Q: What does r2SCAN+SOC give for the point defect Br_Se (site 1 of 3) in ordered Sc2S0.5Se2.5 (C2/m, #12) (1 out of 15)?
A: The density of states within about 0.4 eV of the Fermi energy is 0.083 states/eV per atom.

Task: estimate the BLYP result for KReBr6 (R-3, #148).
Answer: density of states within about 0.4 eV of the Fermi energy 0.497 states/eV per atom, degree of spin polarisation around E_F 80.45 % and max. atomic spin moment m_s 1.513 μ_B

Task: estimate the PBEsol result for the point defect v_Ge (q = 0) in LaCoGe (P4/nmm, #129) (supercell size: 24 atoms).
Answer: density of states within about 0.4 eV of the Fermi energy 0.929 states/eV per atom, degree of spin polarisation around E_F 2.40 % and max. atomic spin moment m_s 0.159 μ_B

Q: What does PBEsol give for the point defect v_Ba (q = 0) in ordered BaMg0.5Zn1.5Al2 (P-4m2, #115) (supercell size: 30 atoms)?
A: The density of states within about 0.4 eV of the Fermi energy is 0.540 states/eV per atom.

Q: What does HSE03 give for the (100) surface of NiAl2 (I4/mmm) (6.0 Å film) (remark: doubtful)?
A: The density of states within about 0.2 eV of the Fermi energy is 0.418 states/eV per atom.

Task: estimate the WC result for ScNi2Ga (Fm-3m).
Answer: calculated bandgap energy 0.00 eV

Task: estimate the PBEsol result for CsCo3O6 (C2/m, #12).
Answer: formation enthalpy -1.27 eV/atom

Q: What does HSE12 give for Co2Pt3Cu (P4/mmm, #123)?
A: The density of states within about 0.2 eV of the Fermi energy is 0.311 states/eV per atom, the degree of spin polarisation around E_F is -29.09 % and the max. atomic spin moment m_s is 2.520 μ_B.

Q: What does PBEsol give for ordered CsMg0.5Cd0.5Sb0.75As0.25 (Fmm2, #42) (remark: doubtful: the gap is so narrow that the bands may be inverted)?
A: The directionally averaged hole effective mass (harmonic mean) is 0.382 mₑ.

Q: What does HSE06 give for Ba5AuAg4 (110) (P4/mmm, #123) (d_slab = 11.3 Å)?
A: The density of states within about 0.2 eV of the Fermi energy is 0.881 states/eV per atom.

Q: What does evGW@r2SCAN give for the point defect Al_Ga (site 3 of 4) in ordered GaP0.5As0.5 (P1, #1) (in-plane biaxial strain of +2%, (010) orientation (pseudocubic {110}), 1-in-16 substitution)?
A: The calculated largest spacing between adjacent energy levels near the Fermi level is 1.839 eV and the calculated ε(lowest unoccupied) − ε(highest occupied) is 1.839 eV.
Experiment gives undoped GaP0.5As0.5 (alloy, F-43m) a band gap of 2.05 eV.

Q: What does r2SCAN give for the point defect Nb_Mo (site 1 of 3) in TiMo3Al12 (Cm, #8) (1 out of 6)?
A: The unit cell dimension a is 16.51 Å, the lattice parameter b is 3.634 Å, the c lattice constant is 8.378 Å, the average distance from the impurity site to the 11 nearest atoms is 2.806 Å and the relative change in volume per atom is 0.704 %.